First-principles data

r²SCAN gives NaLiZnGeSe4 in Pc a formation energy from the elements of -0.87 eV atom⁻¹.
PET-MAD-S 1.6 (machine-learned potential) gives MgTi2Sn in P4/mmm a formation energy from the elements of -0.19 eV atom⁻¹.
LDA predicts that Ba4O3F in Pm-3m has a formation energy from the elements of -2.84 eV atom⁻¹.
HSE06 predicts that Cd3BiClI2 in Pm has a formation energy from the elements of -0.60 eV atom⁻¹.
HSE06+D3(BJ) predicts that Sn3SeS5 in R3 has a formation energy from the elements of -0.59 eV atom⁻¹.
PBEsol predicts that Ba5Sb4 in Cmce has a formation energy from the elements of -1.09 eV atom⁻¹.
AM05 predicts that LiAg2Ga3O6 in C2/m (remark: doubtful: it includes the strain energy of another functional's geometry) has a formation energy from the elements of -1.51 eV atom⁻¹.
mBEEF predicts that HfRhPdZn in I-4m2 has a formation energy from the elements of -0.84 eV atom⁻¹.
r²SCAN predicts that CdZn3Se2Te2 in Cm has a formation energy from the elements of -0.67 eV atom⁻¹.
r2SCAN+SOC predicts that Sr2PdGe in Amm2 has a formation energy from the elements of -0.67 eV atom⁻¹.
PBEsol predicts that Cd4SSe2Te in I-4 has a formation energy from the elements of -0.53 eV atom⁻¹.
r²SCAN gives BaPtAs2O8 in C2/m a formation energy from the elements of -1.57 eV atom⁻¹.
r2SCAN+D3(BJ) predicts that ordered Al2Se1.5S1.5 in Cm has a formation energy from the elements of -1.13 eV atom⁻¹.
LDA gives CdZnS2 in Pmn21 a formation energy from the elements of -0.79 eV atom⁻¹.
r²SCAN gives CaCdCu4O6 in Pmm2 a formation energy from the elements of -1.19 eV atom⁻¹.
PBEsol gives K2HSI in P21/m a formation energy from the elements of -1.13 eV atom⁻¹.
LDA gives Ag2IrNiCu2Al2 in P-4m2 (remark: doubtful: it includes the strain energy of another functional's geometry) a formation energy from the elements of -0.14 eV atom⁻¹.
r2SCAN+SOC predicts that Ti2CuPtGa2 in P-6m2 has a formation energy from the elements of -0.61 eV atom⁻¹.
SevenNet-l3i5 (machine-learned potential) gives Lu2PtO2 in I4/mmm a formation energy from the elements of -2.61 eV atom⁻¹.
r2SCAN+rVV10 gives ZrWS3Se in P3m1 a formation energy from the elements of -1.12 eV atom⁻¹.
PBEsol+D3(BJ) predicts that MgI2 in R-3m has a formation energy from the elements of -1.47 eV atom⁻¹. Experiment gives MgI2 (P-3m1) a formation enthalpy of -87.5 kcal/mol (298 K).
PET-MAD-S 1.6 (machine-learned potential) gives Ta5NbN6 in Imm2 a formation energy from the elements of -1.30 eV atom⁻¹.
LDA gives TaTiW8 in P-1 (remark: doubtful: it includes the strain energy of another functional's geometry) a formation energy from the elements of -0.07 eV atom⁻¹.
SCAN+rVV10 gives AgCuHgSiSe4 in I-4 a formation energy from the elements of -0.28 eV atom⁻¹.
OFR2 gives AgSnSb in F-43m a formation energy from the elements of 0.09 eV atom⁻¹.
PBEsol predicts that NaSrP in R-3m has a formation energy from the elements of -0.75 eV atom⁻¹.
SCAN predicts that Ti4InMgC2 in P-6m2 has a formation energy from the elements of -0.70 eV atom⁻¹.
PBEsol gives AuAgCu2 in P4/mmm a formation energy from the elements of 0.00 eV atom⁻¹.
SevenNet-l3i5 (machine-learned potential) gives CsAgO2 in C2/c a formation energy from the elements of -0.66 eV atom⁻¹.
r²SCAN predicts that V2Ru3In in P4/mmm has a formation energy from the elements of -0.30 eV atom⁻¹.
PET-OMat-S (machine-learned potential) gives CaC6 in R-3m a formation energy from the elements of -0.14 eV atom⁻¹.
PBEsol gives CsRbBi2F8 in C2 a formation energy from the elements of -2.57 eV atom⁻¹.